CuAl2-type Ta₂Ni, Co at the Ni position (CoNi), sublattice concentration 1/8 | MACE-MPA-0 (machine-learned potential) | substitution energy: -0.13 eV
TaNbV₂O₁₀ (P4), Cl at the O position (Cl_O) (site 4 of 4), sublattice concentration 1/20 | PBE (remark: doubtful: it includes the strain energy of another functional's geometry) | substitution energy: 1.94 eV
TaSiC₂ (P3m1), P at the C position (PC) (next to 3 Si and 1 Ta), sublattice concentration 1/18 | PBE | substitution energy: -0.58 eV
hexagonal magnesium diboride, Ga at the Mg position (GaMg), sublattice concentration 1/8 | PBE | substitution energy: 1.29 eV
Si₄Ge₃C (P4̄3m), B at the Ge position (BGe), sublattice concentration 1/12 | MACE-MPA-0 (machine-learned potential) | substitution energy: 0.11 eV
GeSi2 (P-3m1), Co substituting for Si (next to 1 Ge and 3 Si), under -1.2% of biaxial strain in the (0001) plane ({111} on the underlying cubic axes), 1 in 36 | PBEsol (remark: doubtful) | substitution energy: 0.98 eV
NbSiC₂ (P6₃mc), P at the C position (PC) (next to 1 Nb and 3 Si), sublattice concentration 1/16 | r2SCAN | substitution energy: -0.16 eV
InGaSSe, Cd at the In position (CdIn) in a sheet, sublattice concentration 1/9 | PBE | substitution energy: 1.02 eV
V₂CoNiSi₂ (P4̄m2), Cr at the vanadium position (Cr_V), sublattice concentration 1/8 | PBE | substitution energy: 0.60 eV
marcasite-type OsAs₂, Sb at the As position (SbAs), sublattice concentration 1/16 | r2SCAN | substitution energy: 0.68 eV
tsumoite (bismuth monotelluride), I at the Te position (ITe) (site 3 of 3), sublattice concentration 1/18 | rVV10 (remark: doubtful) | substitution energy: -0.14 eV
barium manganese arsenide (I4/mmm), La at the Ba position (LaBa), sublattice concentration 1/5 | PBEsol | substitution energy: 0.22 eV
MgZn₃S₃Te (P3m1), I at the Te position (ITe), sublattice concentration 1/4 | r²SCAN+D3(BJ)-ATM (remark: doubtful: it includes the strain energy of another functional's geometry) | substitution energy: 1.23 eV
Cu2SeTe (Pmm2), Ag substituting for Cu (8-fold site), 1 in 16 | r2SCAN (remark: doubtful: it includes the strain energy of another functional's geometry) | substitution energy: 0.39 eV
pyrite-type ruthenium ditelluride, Sb at the Ru position (SbRu), sublattice concentration 1/8 | PET-OMat-S (machine-learned potential) | substitution energy: 2.06 eV
GeSi₂C₂Sn (I4̄m2), Bi at the Ge position (BiGe), sublattice concentration 1/5 | rSCAN (remark: doubtful: it includes the strain energy of another functional's geometry) | substitution energy: 2.59 eV
Si2N2O (Cmc21), As substituting for O, 1 in 6 | PBEsol+D3 (remark: doubtful: it includes the strain energy of another functional's geometry) | substitution energy: 6.67 eV
scandium aluminate (R32), Ga at the Al position (GaAl), sublattice concentration 1/8 | PBE (remark: doubtful: it includes the strain energy of another functional's geometry) | substitution energy: 2.89 eV
boron nitride, Si at the B position (SiB) in a sheet, +1.6% in-plane biaxial strain, 1 in 16 substituted | LDA (remark: doubtful: it includes the strain energy of another functional's geometry) | substitution energy: 2.86 eV
In2Ga2SSe3 (P3m1), Si substituting for Ga (next to 1 In and 3 Se), under +1% of biaxial strain in the (0001) plane (on the ordered crystal's own axes), 1 in 8 | PBE (remark: doubtful: it includes the strain energy of another functional's geometry) | substitution energy: 1.60 eV
NaCu₂ (Fd3̄m), Pb at the Na position (PbNa), sublattice concentration 1/8 | PBEsol (remark: doubtful) | substitution energy: -0.23 eV
strontium titanate (P4/mbm), F at the O position (FO) (site 2 of 2), sublattice concentration 1/18 | vdW-DF-C09 (remark: doubtful: it includes the strain energy of another functional's geometry) | substitution energy: -0.32 eV
CaF2-type cobalt disilicide, Zn at the Co position (ZnCo), sublattice concentration 1/8 | PBEsol (remark: doubtful: it includes the strain energy of another functional's geometry) | substitution energy: 2.33 eV
In₃GaTe₄ (I4̄2m), Ge at the Ga position (GeGa), sublattice concentration 1/4 | r2SCAN | substitution energy: 1.27 eV